Simulation summary

| compound | case | theory | remark | energetically favoured charge state with EF at the top of the GaN valence band [e] | q (EF at GaN CBM) [e] |
|---|---|---|---|---|---|
| O vacancy with added NH near the interface of SiO2 on the polar faces of GaN | 0.7 Å inside the a-SiO₂ layer, measured from interface 1 with the Ga-face (0001) of GaN | HISS | one site in one model; shallow levels aren't counted | 2 | 0.00 |
| near-interface O vacancy in Al₂O₃/GaN(0001) | 1.1 Å inside the a-Al₂O₃ layer, measured from interface 2 with the N-face (000-1) of GaN | HSE06 hybrid DFT | one site in one model; shallow levels aren't counted; a nearby site is lower; a lower state of another sort isn't counted; the defect moves or rebonds away from this site; a lower structure may be missing | 2 | 0.00 |
| an N dangling bond (backed by two Si) with S in place of the N near the interface of Si3N4 on the polar faces of GaN | 2.5 Å into the amorphous Si3N4 from interface 2, the N face, (000-1), of GaN against Si3N4 | TASK | one site in one model; shallow levels aren't counted | 2 | 0.00 |